O at an interstitial site in a-Ga2O3 (site where the defect resides as a peroxide in charge state 0, first O coordinated by Ga (1.93, 1.95 Å), second O by Ga (1.93 Å)) was studied in HISS (remark: a learned potential made the glass; not checked against measurements, and a related check on crystals missed; a single hole may be bound too weakly; one site in one model; includes a lasting rearrangement of the glass), where its Ec − ε(-/0) equals 1.69 eV, its Ec − ε(2-/-) equals 2.42 eV and its ε(2-/-) − Ev equals 2.30 eV.
Within harmonic transition-state theory on RPBE//rev-vdW-DF2, the reaction AlH2(CH3)* → AlH2* + CH3* on Al/Ru-terminated RuAl(110) (remark: a bond is so stretched that an adsorbate may be little more than its pieces; the barrier may be far too high, as the path may not begin at the reactant's lowest pose; no saddle, as the path falls straight to the products) is found to have a log10 of the forward rate constant in s⁻¹ at 200 °C of -3.0, a log10 of the forward rate constant in s⁻¹ at 300 °C of -0.5 and a log10 of the forward rate constant in s⁻¹ at 400 °C of 1.3.
Vanadium incorporated on the Ti sublattice in TiB2 (titanium diboride) (P6/mmm) was studied in PBEsol on r²SCAN geometries (remark: not checked against measurements; may not be converged with the cell's size), where its dissolution energy of V with elemental bulk V and Ti as reference states equals 1.02 eV.
The Sc_Ge defect in Ge4SeS3 (P-1) (ordered-alloy cell, site 2i, S coordination number 3, mean interatomic distance to these S atoms 2.44 Å) was studied in r²SCAN+rVV10 with HSE06 band edges (remark: a further charge may be stable; this method missed its lab check), where its maximum stable charge state equals 1 e and its lower limit of the stable charge states equals 0.00 e.
the gas-phase ligand exchange Ta(CH3)3Cl2 + Zn(C2H5)2 → Ta(C2H5)(CH3)2Cl2 + Zn(C2H5)(CH3) was studied in PBE0-D3(BJ)//ωB97X-D3(BJ) (remark: not checked against measurements; DFT didn't confirm the whole path), where its enthalpy of the singlet transition state for step 2 of 2 relative to the separated reactants at 298 K equals 16.0 kJ/mol.
Within ωB97M-V//ωB97X-D3(BJ) (ωB97X-V for some structures), the product complex of the gas-phase oxygen transfer Ru(cymene) + N2O → RuO(cymene) + N2 (triplet; cymene: p-cymene) (remark: not checked against measurements) is found to have a 298 K enthalpy referenced to the isolated reactants of -301.8 kJ/mol.
the gas-phase ion-pair formation e⁻ + MnEt(CO)4 → MnEt(CO)3⁻ + CO⁺ + e⁻ was studied in PBE0-D3(BJ)//ωB97X-D3(BJ) (remark: not checked against measurements; the double hybrid and the other functionals disagree), where its reaction threshold energy from thermochemistry at 0 K equals 13.89 eV.
When Co (phase not stated) is measured, the mean surface energy is 1.95 J/m² (at melting point). Within LDA on rescaled PBEsol geometries, a (30-32)-oriented surface of Co (cobalt) (P6_3/mmc) (non-reconstructed, misoriented from (10-11), terraces capped by a narrowly spaced plane pair, second most energetically favorable edge termination at the PBEsol level, its lowest-coordination site being Co with 6 nearest neighbors) (remark: not checked against measurements) is found to have a surface formation energy of 3.36 J/m^2.
the reactant complex of the gas-phase oxidative addition Mo(C6H6)(CO)2 + H2O → MoH(C6H6)(OH)(CO)2 (singlet) was studied in ωB97M-V//ωB97X-D3(BJ) (remark: not checked against measurements), where its 298 K enthalpy referenced to the isolated reactants equals -73.8 kJ/mol.
Within DFT (r2SCAN), a Zn atom (bonded to 5 O; 3.89 Å from the defect) at an O vacancy holding one H (charge +1; as H on metal; the missing O was bonded to 3 Ga; nearest metals Ga at 1.8 Å, Ga at 1.9 Å, Ga at 2.5 Å, Zn at 3.4 Å and Zn at 3.6 Å) in amorphous oxide of Ga and Zn in the atomic ratio 1:2 (remark: such values missed their lab check; a learned potential made the glass; includes a lasting rearrangement of the glass) is found to have a ⁶⁷Zn quadrupolar coupling constant C_Q of 27.5 MHz and an asymmetry parameter of the nuclear quadrupole interaction of 0.32.
Within harmonic transition-state theory on RPBE//rev-vdW-DF2, the reaction AlH3(N(CH3)3)* → AlH3* + N(CH3)3* on Al/Sc-terminated Al3Sc(111) precovered with 5.2 I per nm² (1.16 nm² surface supercell) (remark: the layer rearranges into a higher form than its reference, and a lower one may exist; no saddle was found on the path; may be too fast, as any rise to the separated fragments isn't counted; the reactant is unbound in this method, so this means little) is found to have a log10 of the forward rate constant in s⁻¹ at 200 °C of 7.7, a log10 of the forward rate constant in s⁻¹ at 300 °C of 8.9 and a log10 of the forward rate constant in s⁻¹ at 400 °C of 9.8.
A Cl atom (bonded to Hf of the surface) of reacted SiH3Cl (split into SiH3 (on O) and Cl (on Hf)) on amorphous HfO2 with 6.7 OH per nm² (coverage 0.84 per nm²) was studied in r²SCAN+rVV10 (remark: one small patch, and a learned potential made the glass; other products may be lower), where its bond length between adsorbate Cl and surface Hf equals 2.53 Å and its height above the topmost non-hydrogen atom of the adsorbate-free surface equals 0.8 Å.
Within harmonic transition-state theory on RPBE//rev-vdW-DF2, the reaction Pt(CH3)3(Cp)* → Pt(CH3)3* + (Cp)* on Si-terminated PtSi(011) (axes b < a < c) precovered with 5.7 I per nm² (1.58 nm² surface supercell) (remark: the surface itself rearranges; the layer rearranges into a higher form than its reference, and a lower one may exist; may be too fast, as any rise to the separated fragments isn't counted; the reactant is unbound in this method, so this means little) is found to have a log10 of the forward rate constant in s⁻¹ at 200 °C of -12.3, a log10 of the forward rate constant in s⁻¹ at 300 °C of -8.2 and a log10 of the forward rate constant in s⁻¹ at 400 °C of -5.2.
Within r²SCAN+rVV10, the α-PbO2-type polymorph of TiO2 with 1 Er-for-Ti and 1 F-for-O substitutions in 16 f.u. (most stable of the configurations tested, unstressed, P1 space group) (remark: not checked against measurements; the α-PbO2-type cell's phonons weren't tested) is found to have a shortest cell length of 4.581 Å, an intermediate lattice parameter of 4.926 Å, a longest lattice parameter of 5.512 Å, a volume per formula unit of 31.09 Å3 and a maximum atomic displacement from ideal positions of 0.31 Å.
The Al-F pair (Al on Ru's site and F off-centre on a vacant Ru site) in Ru (P63/mmc) (96-site supercell, 3.19 Å apart, on lattice sites 2.65 Å apart, sharing no host neighbours, F beside 3 Ru) was studied in DFT (r2SCAN) (remark: this method missed its lab check on indium's pairs in Cu and Ag; may include binding to the vacancy beside F; the interaction reaches far, so further shells and periodic images may matter), where its Eb (positive if bound) equals 0.223 eV.
the reaction Rh(CH2CHCH2)(CO)2* + H* → Rh(CO)2* + CH3CHCH2* on Rh(211) precovered with 11.2 H per nm² (1.07 nm² surface supercell) was studied in rev-vdW-DF2 (remark: this method missed its lab check on clean surfaces' barriers; the layer rearranges into a higher form than its reference, and a lower one may exist; the barrier may be too low, as DFT didn't follow the whole path; DFT didn't follow the whole path), where its ETS − EIS, with the reactants adsorbed separately as the initial state equals 0.87 eV.
Within r²SCAN+rVV10, a shorted capacitor of wurtzite Al0.86Sc0.14N (0001) between V-ended VN(111) electrodes (8 cation planes thick, ordered alloy with zigzag chains of the rarer cation, rock-salt VN strained to fit the film, abrupt single-domain model, at the interface that the polarization points toward) (remark: not checked against measurements) is found to have an areal density of Sc(film)–V(electrode) contacts of 9.9 per nm², a shortest contact distance between film Sc and electrode V atoms of 2.74 Å and an average Sc(film)–V(electrode) bond length of 3.49 Å.
Within r²SCAN+rVV10, W(NtBu)2(NMe2)2 adsorbed on hydroxylated wurtzite ZnO(0001), with 5.6 bridging OH per nm² (molecular adsorbate, areal density 0.69 nm⁻²) (remark: the slab has an unscreened polarization field; a bond of the surface opens) is found to have a shortest adsorbate–surface N–Zn distance of 2.03 Å, a shortest adsorbate–surface W–O distance of 1.86 Å, a largest change in W-N bond length on adsorption of 0.287 Å, a largest change in C-N bond length on adsorption of 0.045 Å and a largest change in C-H bond length on adsorption of 0.017 Å.
Within r²SCAN on r²SCAN+rVV10 geometries, a C atom (bonded to O and W, and to N of the surface; C-O 1.33 Å, C-W 2.22 Å, C-surface N 1.35 Å) of intact adsorbed W(CO)6 on bare AlN(10-10) (coverage 1.08 per nm²) (remark: at best metastable, as a reacted form is lower; a bond of the surface opens; less sure, as electrons probably drifted into a level that the hole pulls down) is found to have a net Bader charge of the core-ionized carbon atom, core-hole charge included of 0.04 e and an adsorbate Bader electron gain in the core-hole state (overstates charge transfer) of 0.93.
HfO2 (polar orthorhombic, No. 29) doped with Sr and W on 3.12% and 3.12% of the cation sites respectively (zero external stress, single Hf30SrWO64 SQS cell, lowest-lying free (unconstrained) switching path found, 32-f.u. cell) was studied in r²SCAN+rVV10 (remark: not checked against measurements; its saddle is one of uniform reversal), where its ferroelectric switching energy barrier equals 50.0 meV per formula unit.
Within LDA + Kubo-Greenwood on PBEsol geometries, randomly placed S atoms on N sites in TiN (Fm-3m) (2.9 per 100 lattice sites, or 6% of the N sites, atoms at rest, averaged over directions) is found to have a residual resistivity ρ0 of 19.6 μΩ·cm and a specific residual resistivity of the defects ρ0/c of 6.8 μΩ cm per % of sites.
The Mn_Sc defect in ScAl7N8 (Cm) (ordered phase of the alloy) was studied in DD-RSH-CAM (remark: this method missed its lab check on levels), where its luminescence band width at 300 K for capture of an electron by the defect with charge 0 equals 0.69 eV.
The (B_C–V_C) defect complex in β-silicon carbide (3C polytype, charge 0, spin 1/2, about Cs symmetry, nucleus: Si with 2 C at 1.86 to 1.87 Å and 1 B at 1.92 Å, 3.0 Å from the atom with the most spin) was studied in PBEsol on HSE06 geometries (remark: not a gapped ground state in this method; the isotropic part lacks core polarization), where its isotropic HFCC of ²⁹Si equals -48.0 MHz and its b(²⁹Si) (A∥ = a + 2b) equals -5.73 MHz.
a single chlorine atom adsorbed on a suspended SnO monolayer was studied in rev-vdW-DF2 (remark: not checked against measurements), where its zero-charge defect formation energy, Cl2 gas reservoir equals -0.66 eV.
wurtzite AlN co-doped with Zn (4.17% of cation sites) and Ge (4.17% of cation sites) (0 GPa, one Al44Zn2Ge2N48 quasirandom supercell, spatially uniform +P to −P switching through P6_3/mmc) was studied in DFT (PBEsol) (remark: the same calculation in r2SCAN+rVV10 missed its lab check; real films switch at far lower fields), where its intrinsic Ec from the steepest slope of the path (forward) equals 29.6 MV/cm and its theoretical intrinsic coercivity from the steepest slope of the polarization-reversal path, backward equals 29.7 MV/cm.
Within HSE06-D3(BJ)//r²SCAN+rVV10, the reaction Al* + 3 F* + 3 H2(g) → Al vacancy + AlH3(g) + 3 HF(g) at a top Al atom (originally bonded to 6 F) on six-coordinate site of α-AlF3(01-12) (surface unit cell of 1.92 nm²) (remark: r2SCAN+rVV10 missed its lab check on which materials etch) is found to have an energy change of the overall reaction per etched atom of 10.12 eV.
Within transition-state theory on HSE06//r²SCAN+rVV10 with r²SCAN+rVV10's prefactor, a single Nb adatom on monolayer WSe2 (remark: the same calculation in r2SCAN+rVV10 missed its lab check on barriers; the adatom is metastable, as it's lower once it enters or rearranges the surface) is found to have a site-to-site jump frequency per path along the easiest direction at 25 °C of 6e+06 s⁻¹, a site-to-site jump frequency per path along the easiest direction at 100 °C of 1.1e+08 s⁻¹, a site-to-site jump frequency per path along the easiest direction at 250 °C of 2.8e+09 s⁻¹ and a site-to-site jump frequency per path along the easiest direction at 400 °C of 1.7e+10 s⁻¹.
A (110)-oriented surface of BaTiO3 (barium titanate) (P4mm) (tetragonal perovskite structure, 16.8 Å slab, a cut that shares one atomic plane's atoms between the two sides, with O outermost on both sides, reconstructed in a cell of 6.96 × 6.96 Å at 107°, for the O atom 0.97 Å below the outermost atom) was studied in DFT (r2SCAN) (remark: in r2SCAN the structure is unstable, or nearly so, even before it's strained; may depend on the slab's thickness), where its net Bader charge equals -1.28 e and its closest O-Ti contact equals 1.852 Å.
An ordered monolayer of the carboxylic acid C7H6O2 (R-COOH → RCOO* + ½ H2, R = phenyl) on adsorbate-free Ir(111) surface (packing density 5.24 molecules/nm², 2 per supercell) was studied in rev-vdW-DF2 (remark: this kind of calculation missed its lab check), where its height of the monolayer's topmost atom above that of the uncoated surface, excluding hydrogen atoms equals 7.0 Å.
O_i in the interfacial region of SiO2 on Si(111) (depth 0.6 Å in Si (interface 1), bonded to 2 Si in charge state 0 and to 2 Si in charge state -2) was studied in HISS (remark: one site in one model; its rebonding leaves an atom further out short of a bond; its depth differs with its charge; the same calculation in HSE06 missed its lab check), where its U_eff (q = -1) equals -2.60 eV.
An O atom (bonded to 1 In, 1 Ga and 1 Zn; to 1 In and 2 Zn without the defect; 3.52 Å from the defect) at interstitial H (charge -1; as a hydroxyl; nearest metals Zn at 2.3 Å, Zn at 2.4 Å, Ga at 2.6 Å, In at 2.6 Å and In at 3.0 Å) in amorphous oxide with a metal composition of In:Ga:Zn = 1:3:2 was studied in DFT (r2SCAN) (remark: such values missed their lab check; a learned potential made the glass; metals trap two of the electrons, and in HSE06 such forms are almost never as stable as charge +1), where its nuclear quadrupole coupling constant C_Q of ¹⁷O equals 3.57 MHz and its asymmetry parameter of the nuclear quadrupole interaction equals 0.68.
Within r²SCAN ΔSCF on r²SCAN+rVV10 geometries, a Br atom (bonded to Ti of the surface; one of 2 alike) of reacted SiBr4 (split into Br2Si (on Si and Ti) and 2 × Br (on Ti)) on clean C54 TiSi2(001) surface (adsorbed at a surface density of 0.64 × 10¹⁴ per cm²) (remark: its lab check passed, but had no case like this; the thin slab distorts; the surface is metastable, as it has a lower form; other products may be lower) is found to have a Br 3d5/2 core-level binding energy (CLBE, Fermi-level reference, aligned to one measured peak) of 68.33 eV.